W-site Ga in amorphous Ru46W28N26, avg. over sites | r2SCAN (remark: not checked against measurements; a learned potential made the glass; only 1 site gave a value; sites were chosen for an easy hop of the host's atom) | binding energy to a neighboring W vacancy (positive = attractive) -0.75 eV | ΔQ relative to W self-diffusion (ΔEm − Eb, vacancy mechanism, Eb > 0 for attraction) -0.33 eV
W-site Pt in amorphous W4N, avg. over sites | r2SCAN (remark: not checked against measurements; a learned potential made the glass; some hops don't start from their lowest state; sites were chosen for an easy hop of the host's atom) | binding energy to a neighboring W vacancy (positive = attractive) 0.22 eV | jump barrier into an adjacent tungsten vacancy 0.76 eV | ΔQ relative to W self-diffusion (ΔEm − Eb, vacancy mechanism, Eb > 0 for attraction) -0.33 eV
W-site La in amorphous WN, avg. over sites | PBEsol on r2SCAN geometries (remark: not checked against measurements; a learned potential made the glass; only 1 site gave a value; sites were chosen for an easy hop of the host's atom) | binding energy to a neighboring W vacancy (positive = attractive) 0.55 eV
W-site Be in amorphous WN, avg. over sites | r2SCAN (remark: not checked against measurements; a learned potential made the glass; some hops differ from the host atom's; only 1 site gave a value; sites were chosen for an easy hop of the host's atom) | binding energy to a neighboring W vacancy (positive = attractive) 1.04 eV